DFT results

Task: estimate the SOGGA11 result for Ni₆Au₂SnPb₁₁ (space group Pm).
Answer: density of states within about 0.4 eV of the Fermi level 0.498 states/eV per atom

Task: estimate the WC result for Nb15V (space group Cmmm) (+4.5% shear strain between [001] and [100]).
Answer: density of states within about 0.4 eV of the Fermi level 1.413 states/eV per atom

Task: estimate the r²SCAN result for ordered Sc₄.₅Al₁.₅N (space group P3̄m1) (-1.5% biaxial strain in the (0001) plane).
Answer: density of states within about 0.4 eV of the Fermi level 0.747 states/eV per atom, energy relative to the unstrained cell 6.128 meV/atom and mean in-plane stress, positive in tension -3.534 GPa

Task: estimate the r²SCAN result for TiIrSi (space group Pnma) (+1% uniaxial strain along [001], other dimensions held).
Answer: density of states within about 0.4 eV of the Fermi level 0.619 states/eV per atom, energy relative to the unstrained cell 1.690 meV/atom and uniaxial stress, positive in tension 4.008 GPa

Task: estimate the vdW-DF-cx result for Bi₂Sn₃As₆ (space group R3m).
Answer: density of states within about 0.4 eV of the Fermi level 0.259 states/eV per atom

Q: What does r2SCAN-L give for HfZr₂PdNi₃Sb₄ (space group Pm) (+0.8% biaxial strain in the (001) plane)?
A: The density of states within about 0.4 eV of the Fermi level is 0.474 states/eV per atom.

Task: estimate the rVV10 result for ordered Ta₀.₅Nb₀.₅S₂ (space group P3̄m1).
Answer: density of states within about 0.4 eV of the Fermi level 0.692 states/eV per atom

Task: estimate the rVV10 result for Ta2Re2STe7 (space group P3m1).
Answer: density of states within about 0.4 eV of the Fermi level 0.760 states/eV per atom, spin polarisation near the Fermi level 5.13 % and largest spin moment on one atom 0.327 μB

Task: estimate the PBEsol result for La₂NiSb (space group Pnma) (-2% uniaxial strain along [001]).
Answer: density of states within about 0.4 eV of the Fermi level 0.815 states/eV per atom, energy relative to the unstrained cell 1.645 meV/atom and uniaxial stress, positive in tension -0.983 GPa

Q: What does PBEsol give for FeCu₁₂In₃ (space group P4/mmm)?
A: The density of states within about 0.4 eV of the Fermi level is 0.447 states/eV per atom, the spin polarisation near the Fermi level is -34.05 % and the largest spin moment on one atom is 2.580 μB.

Task: estimate the TASK result for W2Mo2NbCrC6 (space group Cm) (-3.6% biaxial strain in the (001) plane, other dimensions held).
Answer: density of states within about 0.4 eV of the Fermi level 0.287 states/eV per atom

Task: estimate the r²SCAN result for ordered Fe₂Ga₀.₅Al₂.₅ (space group P4/mmm) (no spin).
Answer: density of states within about 0.4 eV of the Fermi level 0.830 states/eV per atom and energy relative to the ferromagnetic start 107.5 meV per Fe atom

Q: What does r²SCAN give for ordered Cu₅Al₀.₅In₀.₅ (space group P6̄2m) (+2% biaxial strain in the (0001) plane, other dimensions held)?
A: The density of states within about 0.4 eV of the Fermi level is 0.280 states/eV per atom, the energy relative to the unstrained cell is 9.428 meV/atom and the mean in-plane stress, positive in tension is 6.210 GPa.

Q: What does PBEsol give for NbRu₃O₈ (space group C2/m) (at 5 GPa)?
A: The density of states within about 0.4 eV of the Fermi level is 0.692 states/eV per atom.

Task: estimate the TM result for Sc₅HfN₆ (space group C2/m) (-1% uniaxial strain along [100]).
Answer: density of states within about 0.4 eV of the Fermi level 0.123 states/eV per atom

Q: What does HSE06 give for Sc₃Hf₃MnTeSe (space group P6̄) (spins ferromagnetic)?
A: The density of states within about 0.4 eV of the Fermi level is 0.509 states/eV per atom, the spin polarisation near the Fermi level is -4.75 % and the largest spin moment on one atom is 2.900 μB.

Q: What does r²SCAN give for Co₃Zn₂B₂ (space group Cmmm) (no spin) (remark: doubtful: the average over energy may be far from the value at the Fermi level itself, and can even change the other way)?
A: The density of states within about 0.4 eV of the Fermi level is 0.702 states/eV per atom.

Q: What does r²SCAN give for UFeGa₅ (space group I4/mmm)?
A: The density of states within about 0.4 eV of the Fermi level is 0.599 states/eV per atom, the spin polarisation near the Fermi level is -23.63 % and the largest spin moment on one atom is 2.383 μB.

Q: What does r²SCAN give for VCoGe (space group Pnma) (remark: doubtful: the average over energy may be far from the value at the Fermi level itself, and can even change the other way)?
A: The density of states within about 0.4 eV of the Fermi level is 0.775 states/eV per atom.

Task: estimate the MS1 result for Sr₂AgHgBi₂ (space group P3m1) (+1.5% biaxial strain in the (0001) plane).
Answer: density of states within about 0.4 eV of the Fermi level 0.276 states/eV per atom

Q: What does r²SCAN give for Ag₉Al₅Zn (space group R3)?
A: The density of states within about 0.4 eV of the Fermi level is 0.288 states/eV per atom.

Task: estimate the optB86b-vdW result for RuGaC (space group P21/m).
Answer: density of states within about 0.4 eV of the Fermi level 0.452 states/eV per atom

Q: What does BEEF-vdW give for TaAlSi (space group P2₁/m) (+0.75% biaxial strain in the (010) plane)?
A: The density of states within about 0.4 eV of the Fermi level is 0.372 states/eV per atom.

Q: What does PBEsol give for Nb₄ZrB₆ (space group Cmmm)?
A: The density of states within about 0.4 eV of the Fermi level is 0.211 states/eV per atom.